DFT results

formula	space group	system	method	remark	result
InGa2Al3Sb6	P3m1	-2% biaxial strain in the (11-20) plane	PET-MAD-S 1.6+D3(BJ) (machine-learned potential)	-	lowest zone-center optical phonon frequency (negative if imaginary) 26.29 cm^-1
MoPtO4	I41md	-	PBEsol	without LO-TO splitting	highest phonon wavenumber at q = 0 (without LO–TO splitting) 700 cm^-1
In5Ga2As3Sb4	R3m	-	PET-MAD-S 1.6 (machine-learned potential)	-	mean atomic volume 30.4 Å3/atom
MnZn3Te4	P-42m	-	r2SCAN+rVV10	doubtful: it includes the strain energy of another functional's geometry	enthalpy of formation -0.52 eV/atom